{"formula": "HfTaTe2Se2", "sg": "#8", "xc": "r2SCAN+rVV10", "average nearest-neighbor distance around Te (CN = 3) [Å]": 2.835}